First-principles data

Formula & Symmetry & Case & Functional & Remark & Result \\
\hline
VSe2 & - & sheet & PBE & - & mean density of states in a window of roughly ±0.2 eV centred on E$_{F}$ 0.871 states/eV per atom \\
WCrN$_{2}$ & P3m1, #156 & lattice fixed to that of WMoN$_{2}$ & LDA & doubtful & mean density of states in a window of roughly ±0.2 eV centred on E$_{F}$ 0.585 states/eV per atom; avg. Fermi velocity v$_{F}$ 2.293 10⁵ m/s \\
NiCoSi$_{4}$ & P4/mmm, #123 & - & PBEsol & - & mean density of states in a window of roughly ±0.2 eV centred on E$_{F}$ 0.182 states/eV per atom \\
WVSi$_{4}$ & P4/mmm, #123 & - & PBE & - & mean density of states in a window of roughly ±0.2 eV centred on E$_{F}$ 0.313 states/eV per atom \\
Cd$_{7}$Sn & P4/mmm, #123 & - & LDA (VWN) & - & mean density of states in a window of roughly ±0.2 eV centred on E$_{F}$ 0.381 states/eV per atom \\
α-ZrSi & - & ε$_{biax}$ = -3% in the (001) plane & r2SCAN & - & mean density of states in a window of roughly ±0.2 eV centred on E$_{F}$ 0.273 states/eV per atom; strain energy E$_{s}$ 34.46 meV/atom; average in-plane stress (tensile positive) -11.02 GPa \\
AgLiMnS$_{2}$ & I$\bar{4}$m2, #119 & lattice fixed to that of AgLiZnS$_{2}$ & LDA & - & mean density of states in a window of roughly ±0.2 eV centred on E$_{F}$ 0.432 states/eV per atom; spin polarisation in the vicinity of the Fermi level 19.21 %; largest atomic spin magnetic moment 3.720 Bohr magnetons \\
VSnS$_{4}$ & - & 2D form, -1% in-plane uniaxial strain perpendicular to the shortest lattice vector & PBE & - & mean density of states in a window of roughly ±0.2 eV centred on E$_{F}$ 0.411 states/eV per atom; spin polarisation in the vicinity of the Fermi level 65.08 %; largest atomic spin magnetic moment 0.754 Bohr magnetons \\
Nb2CSi & R-3m & on the lattice of Mo2CSi & r2SCAN & - & mean density of states in a window of roughly ±0.2 eV centred on E$_{F}$ 0.652 states/eV per atom; avg. Fermi velocity v$_{F}$ 5.159 10⁵ m/s \\
FePtPdNi & Pmmm, #47 & - & LDA & - & mean density of states in a window of roughly ±0.2 eV centred on E$_{F}$ 0.965 states/eV per atom; avg. Fermi velocity v$_{F}$ 3.019 10⁵ m/s; spin polarisation in the vicinity of the Fermi level -54.39 %; largest atomic spin magnetic moment 3.003 Bohr magnetons \\
ZrNb$_{3}$Si$_{4}$ & Pm, #6 & - & LAK & - & mean density of states in a window of roughly ±0.2 eV centred on E$_{F}$ 0.484 states/eV per atom \\
SbSBr & - & 2D form, lattice fixed to that of NiSBr & rev-vdW-DF2 & - & mean density of states in a window of roughly ±0.2 eV centred on E$_{F}$ 0.439 states/eV per atom \\
hexagonal close-packed Tc & - & uniaxially strained by +2.4% along [1$\bar{1}$00], zero transverse strain & WC+SOC & - & mean density of states in a window of roughly ±0.2 eV centred on E$_{F}$ 1.022 states/eV per atom; avg. Fermi velocity v$_{F}$ 4.832 10⁵ m/s \\
GaAlSe$_{2}$Te & R3m & on the lattice of ScGaSe2Te & PBE+D3(BJ) & - & mean density of states in a window of roughly ±0.2 eV centred on E$_{F}$ 0.295 states/eV per atom \\
LaRe$_{3}$Si$_{2}$ & P6/mmm, #191 & (0001)-plane biaxial strain: +3%, cell clamped out of plane & PBEsol & doubtful: the k-mesh, or the interpolation on it, may be too coarse & mean density of states in a window of roughly ±0.2 eV centred on E$_{F}$ 0.883 states/eV per atom \\
SnSi$_{3}$C$_{2}$Ge$_{2}$ & Pm, #6 & shear strain of +1.5% between the [001] and [010] directions & GFN1-xTB (tight binding) & - & mean density of states in a window of roughly ±0.2 eV centred on E$_{F}$ 0.260 states/eV per atom; strain energy E$_{s}$ 0.549 meV/atom; shear stress 0.728 GPa \\
Sr$_{2}$NbSnO$_{6}$ & P4/mmm, #123 & - & LAK & - & mean density of states in a window of roughly ±0.2 eV centred on E$_{F}$ 0.334 states/eV per atom \\
TaW$_{2}$Mo$_{2}$C$_{5}$ & P3m1, #156 & 1.5 GPa & PBEsol & - & mean density of states in a window of roughly ±0.2 eV centred on E$_{F}$ 0.289 states/eV per atom \\
KFeSSe & Cc, #9 & (001)-plane biaxial strain: +3.6%, cell clamped out of plane & PBE & not the ground state & mean density of states in a window of roughly ±0.2 eV centred on E$_{F}$ 0.522 states/eV per atom; spin polarisation in the vicinity of the Fermi level 50.21 %; largest atomic spin magnetic moment 2.251 Bohr magnetons; strain energy E$_{s}$ 6.196 meV/atom; average in-plane stress (tensile positive) 0.978 GPa \\
MoN & P63/mmc & +1.6% uniaxial strain along [11-20], other dimensions held & PBE & - & mean density of states in a window of roughly ±0.2 eV centred on E$_{F}$ 0.393 states/eV per atom \\
CaAl$_{2}$Si$_{2}$ & P$\bar{3}$m1, #164 & - & PBE & - & mean density of states in a window of roughly ±0.2 eV centred on E$_{F}$ 0.132 states/eV per atom \\
ordered PbGe$_{0.5}$Si$_{0.5}$ & R3m, #160 & lattice fixed to that of Sn$_{2}$GeSi & LDA & - & mean density of states in a window of roughly ±0.2 eV centred on E$_{F}$ 0.589 states/eV per atom; avg. Fermi velocity v$_{F}$ 7.153 10⁵ m/s \\
La$_{2}$MnTiS$_{6}$ & Fm$\bar{3}$m, #225 & - & r2SCAN & - & mean density of states in a window of roughly ±0.2 eV centred on E$_{F}$ 0.204 states/eV per atom; spin polarisation in the vicinity of the Fermi level 1.38 %; largest atomic spin magnetic moment 3.892 Bohr magnetons \\
Ru2CuAl & Pmn21 & +1.5% biaxial strain in the (001) plane & PBEsol & - & mean density of states in a window of roughly ±0.2 eV centred on E$_{F}$ 0.934 states/eV per atom; strain energy E$_{s}$ 5.958 meV/atom; average in-plane stress (tensile positive) 5.011 GPa \\
Cd$_{5}$ZnP$_{2}$BiAs & Amm2, #38 & - & PBE & - & mean density of states in a window of roughly ±0.2 eV centred on E$_{F}$ 0.090 states/eV per atom \\
Nb$_{2}$Cr$_{2}$CN & P4mm, #99 & ε$_{biax}$ = -2.25% in the (001) plane & LDA (VWN) & - & mean density of states in a window of roughly ±0.2 eV centred on E$_{F}$ 0.346 states/eV per atom \\
CuAl$_{2}$ & I4/mmm, #139 & ε$_{biax}$ = -1.2% in the (001) plane & PW91 & - & mean density of states in a window of roughly ±0.2 eV centred on E$_{F}$ 0.343 states/eV per atom; avg. Fermi velocity v$_{F}$ 11.44 10⁵ m/s \\
Ag$_{3}$In$_{3}$Bi$_{2}$ & Pmm2, #25 & 4 GPa & PBE & - & mean density of states in a window of roughly ±0.2 eV centred on E$_{F}$ 0.390 states/eV per atom \\
MgY$_{2}$NiAg & Cmmm, #65 & - & optB88-vdW & doubtful & mean density of states in a window of roughly ±0.2 eV centred on E$_{F}$ 0.684 states/eV per atom \\
Mn2PtNi5 & P4/mmm & -1% uniaxial strain along [100] & PBEsol & - & mean density of states in a window of roughly ±0.2 eV centred on E$_{F}$ 1.079 states/eV per atom; spin polarisation in the vicinity of the Fermi level 13.19 %; largest atomic spin magnetic moment 3.227 Bohr magnetons; strain energy E$_{s}$ 0.652 meV/atom; uniaxial stress (tension positive) -1.730 GPa \\
Ga$_{3}$AlN$_{3}$P & P3m1, #156 & shear strain of +6.75% between the [0001] and [1$\bar{1}$00] directions & PBEsol & - & mean density of states in a window of roughly ±0.2 eV centred on E$_{F}$ 0.059 states/eV per atom; strain energy E$_{s}$ 11.06 meV/atom; shear stress 3.893 GPa \\
CoCu & R$\bar{3}$m, #166 & - & revPBE & - & mean density of states in a window of roughly ±0.2 eV centred on E$_{F}$ 0.895 states/eV per atom; avg. Fermi velocity v$_{F}$ 3.660 10⁵ m/s; spin polarisation in the vicinity of the Fermi level -63.71 %; largest atomic spin magnetic moment 1.720 Bohr magnetons \\